crystal; system; theory; remark; result
bare Ru(0001); "reaction CH3O3S* + H2O → MeSO3H + OH* at a full inhibitor layer of methanesulfonic acid (bound by MeSO3H → CH3SO3* + ½ H2; 5.7 per nm²), 1.57 nm² cell, gas at 10 Pa"; transition-state theory on rev-vdW-DF2//r2SCAN+rVV10; "r2SCAN+rVV10 missed its lab check on layers' densities and losses; the reference surface relaxed to a lower form; the top comes before the co-reactant splits"; "Arrhenius activation energy of the reaction from the adsorbed state (250 °C) 2.69 eV; log10 of the rate constant of the reaction from the adsorbed state in s⁻¹ (250 °C) -15.1; log10 of the reverse rate constant in s⁻¹ (250 °C) -9.5; log10 of the reaction probability per collision (250 °C) -26.3"
amorphous Si3N4 with 4.3 NH2 and 4.3 NH per nm², carrying the product of N-H* + Ru(EtCp)(NC4H4) → N-Ru(EtCp)* + pyrrole; reaction Ru(EtCp)* + H2 → RuH(EtCp)* + H* (with that H on an atom that held the fragment), in-plane cell area 1.16 nm², pressure of the gas 10 Pa; transition-state theory on HSE06-D3(BJ)//r2SCAN+rVV10; "not checked against measurements; a higher saddle may lie on the way; a lower path may exist; its edge-sharing tetrahedra may be unusually reactive; one patch of a glass that a learned potential made; the precursor's own reaction is doubtful; the slab has a lower form"; "Arrhenius activation energy of the reaction from the adsorbed state (250 °C) 0.89 eV; log10 of the rate constant of the reaction from the adsorbed state in s⁻¹ (250 °C) 1.8; log10 of the reverse rate constant in s⁻¹ (250 °C) 3.5; log10 of the forward rate per site in s⁻¹, ignoring the reverse reaction (250 °C) -5.5"
amorphous HfO2 with 6.7 OH per nm²; "reaction [C8H17S]* + Hf(NMe2)4 → NMe2* + [C8H17S]Hf(NMe2)3 (Hf(NMe2)4 = tetrakis(dimethylamido)hafnium) at a full inhibitor layer of 1-octanethiol (bound by OctSH + OH* → C8H17S* + H2O; 4.2 per nm²), less one molecule per cell,, 1.19 nm² cell, gas at 10 Pa"; transition-state theory on optB88-vdW//r2SCAN+rVV10; "not checked against measurements; from a constrained structure, not a true saddle; one patch of a glass that a learned potential made; the products lie above the transition state; with estimated vibrations"; "Arrhenius activation energy of the reaction from the adsorbed state (250 °C) 0.80 eV; log10 of the rate constant of the reaction from the adsorbed state in s⁻¹ (250 °C) -0.2; log10 of the reverse rate constant in s⁻¹ (250 °C) 13.0; log10 of the reaction probability per collision (250 °C) -10.1"
bare (111) face of copper; "reaction RuO4 → RuO3* + O* at a full inhibitor layer of isopropanol (bound by iPrOH → C3H7O* + ½ H2; 3.4 per nm²), in-plane cell area 1.48 nm², pressure of the gas 10 Pa"; transition-state theory on optB88-vdW//r2SCAN+rVV10; "not checked against measurements; the inhibitors move aside, over an unknown barrier; with estimated vibrations"; "Arrhenius activation energy of the reaction from the adsorbed state (250 °C) 0.92 eV; log10 of the rate constant of the reaction from the adsorbed state in s⁻¹ (250 °C) 4.3; log10 of the reverse rate constant in s⁻¹ (250 °C) 6.4; log10 of the forward rate per site in s⁻¹, ignoring the reverse reaction (250 °C) 4.0"